Computed values

* InGa2AlP4 [P1], neutral Ga vacancy (site 2 of 2), 48-atom cell, from the pure elements: hybrid DFT (HSE06) (remark: doubtful: it includes the strain energy of another functional's geometry) energy of formation 5.72 eV
* FeB-type zirconium monogermanide, (001) facet, film thickness 8.1 Å: DFT-PBEsol workfunction 3.82 eV